Computed values

Ti2O(0001) on an Y2C(0001) substrate
functional: r2SCAN+rVV10
work of separation: 3.12 J/m²
shortest distance across: 2.16 Å
contact potential: 1.06 eV

In(001) contact to 1L-HfS2
functional: r2SCAN+rVV10 with HSE06 band edges
remark: this method failed a lab check: a barrier's change between two contacts, against spectra
electron barrier: 0.273 eV
hole barrier: 1.78 eV

AlAs0.6875Sb0.3125/AlAs0.25Sb0.75 on InP(001)
functional: HSE06 + SOC
electron barrier from the first layer into the second: 0.107 eV
hole barrier from the first layer into the second: -0.368 eV
theoretical first layer's gap: 1.52 eV
theoretical second layer's gap: 1.26 eV

Fd-3m La2Hf2O7(110) on Fm-3m Cs2ZrCl6(110)
functional: r2SCAN+rVV10
work of separation: 0.515 J/m²
shortest distance across: 3.04 Å
interface dipole: -0.290 eV